Ti2TaNbSi8 (space group #8), neutral niobium on the titanium site (NbTi), periodic cell with 24 atoms
functional: vdW-DF2
density of states within about 0.4 eV of the Fermi level: 0.407 states/eV per atom

Ta2AgCu3 (space group #156), neutral silver on the tantalum site (AgTa) (next to 6 Cu and 6 Ta), periodic cell with 24 atoms
functional: DFT (PBEsol)
density of states within about 0.4 eV of the Fermi level: 0.554 states/eV per atom

HfZr3TiN5 (space group #160)
functional: DFT (LDA)
density of states within about 0.4 eV of the Fermi level: 0.323 states/eV per atom

Ti2CuAl (space group #65)
functional: revTPSS
density of states within about 0.4 eV of the Fermi level: 0.952 states/eV per atom

HfZrSe2Te2 (space group #10)
functional: PBE+D3(BJ)
density of states within about 0.4 eV of the Fermi level: 0.244 states/eV per atom

Fe6AlInC2 (space group #225)
functional: RPBE
density of states within about 0.4 eV of the Fermi level: 0.927 states/eV per atom
spin polarisation near the Fermi level: -40.68 %
largest spin moment on one atom: 1.119 μB

MoAlB MAB phase (space group Cmcm)
functional: DFT (r2SCAN)
density of states within about 0.4 eV of the Fermi level: 0.203 states/eV per atom

Fe3Co2Pt (space group P4/mmm), Ru substituting for Co (site 2 of 3), 12.5% Ru
functional: DFT (PBEsol)
density of states within about 0.4 eV of the Fermi level: 1.074 states/eV per atom
spin polarisation near the Fermi level: -40.65 %
net spin moment of the cell: 46.32 μB
largest spin moment on one atom: 2.787 μB

LiMg2Ga (space group #225), indium-on-lithium substitution (InLi), 1 out of 8
functional: DFT (LDA)
remark: doubtful: the k-mesh, or the interpolation on it, may be too coarse
density of states within about 0.4 eV of the Fermi level: 0.252 states/eV per atom

cubic CoSe2 (space group #205), chlorine-on-selenium substitution (ClSe), 6.25% Cl doping
functional: DFT (PBE)
density of states within about 0.4 eV of the Fermi level: 0.562 states/eV per atom
spin polarisation near the Fermi level: 14.70 %
net spin moment of the cell: 6.203 μB
largest spin moment on one atom: 0.917 μB

CrWMo2As4I4, sheet
functional: revPBE
density of states within about 0.4 eV of the Fermi level: 0.491 states/eV per atom
spin polarisation near the Fermi level: 8.92 %
largest spin moment on one atom: 1.075 μB

InLiO (space group #123)
functional: DFT (r2SCAN)
density of states within about 0.4 eV of the Fermi level: 0.138 states/eV per atom